Th3Ga2 intermetallic (space group P4/mbm) by DFT-r2SCAN → density ρ 10.20 g/cm3, formation energy ΔEcp relative to the most competing phases 29 meV per atom, cohesion energy 5.16 eV atom⁻¹, N(EF) 1.01 per eV per atom
GeAs4Te7 (space group P-3m1) by optB86b-vdW → density ρ 6.33 g/cm3, formation energy ΔEcp relative to the most competing phases 1 meV per atom
hafnium telluride (HfTe2) (space group Fd-3m) by DFT-r2SCAN → density ρ 7.49 g/cm3, formation energy ΔEcp relative to the most competing phases 21 meV per atom, cohesion energy 4.61 eV atom⁻¹, N(EF) 0.03 per eV per atom
calcium chromium oxide (Ca2CrO4) (space group Pnma) by r2SCAN+U → density ρ 3.23 g/cm3, formation energy ΔEcp relative to the most competing phases 3 meV per atom
TiBa24Si7O40 (space group I-4m2) by r2SCAN0 → density ρ 5.81 g/cm3, formation energy ΔEcp relative to the most competing phases 2 meV per atom
magnesium molybdenum nitride (Mg3MoN4) (space group Pmn2_1) by DFT-r2SCAN → density ρ 3.65 g/cm3, formation energy ΔEcp relative to the most competing phases -82 meV per atom, cohesion energy 4.74 eV atom⁻¹
lanthanum palladium oxide (LaPd2O4) (space group I4_1/a), non-spin-polarized by DFT-r2SCAN → density ρ 7.61 g/cm3, cohesion energy 5.12 eV atom⁻¹, N(EF) 0.735 per eV per atom
Zr12AgAl3 intermetallic (space group P4/mmm) by DFT-r2SCAN → density ρ 6.33 g/cm3, formation energy ΔEcp relative to the most competing phases 26 meV per atom, cohesion energy 5.35 eV atom⁻¹, N(EF) 0.91 per eV per atom